crystal & symmetry & method & remark & net magnetic moment μ [μB/atom] \\
\hline
Ga5B3P8 & P-4 & r2SCAN+rVV10 & - & 0.00 \\
Sc$_4$GeP$_2$Se & P4/mmm, no. 123 & r²SCAN & - & 0.00 \\
Sc$_2$Ta$_2$W$_3$Re$_2$ & P-3m1, no. 164 & r2SCAN+rVV10 & - & 0.00 \\
Si$_{33}$C$_{31}$ & P3m1, no. 156 & r²SCAN & - & 0.00 \\
Cu$_{15}$GaB$_{16}$Se$_{16}$S$_{16}$ & P1, no. 1 & r2SCANh & - & 0.00 \\
In$_2$SeS & P6$_3$mc, no. 186 & r2SCAN+rVV10 & - & 0.00 \\
CuBSeS & Cc, no. 9 & r2SCANh & - & 0.00 \\
Co3Zn2 & P41212 & r²SCAN & - & 1.00 \\
Cd$_5$O$_2$(PO$_4$)$_2$ & P2$_1$/c, no. 14 & r2SCAN+rVV10 & - & 0.00 \\
NiZr$_7$Te$_{14}$ & P3, no. 143 & r²SCAN & - & 0.00 \\
LiLaNi & Pnma, no. 62 & r²SCAN & - & 0.00 \\
PrNiB & P4/nmm, no. 129 & MS2 & 4f moments left out & 0.00 \\
Nb$_2$Be$_{17}$ & P6$_3$/mmc, no. 194 & r²SCAN & - & 0.00 \\
GdSnMoI7O24 & P1 & r2SCAN+rVV10 & the magnetic order is undecided & 0.21 \\
TaNb$_2$Ga$_2$C$_2$ & P6$_3$/mmc, no. 194 & r²SCAN & - & 0.00 \\
YBi4Te2 & R-3m & r2SCAN+D4 & - & 0.00 \\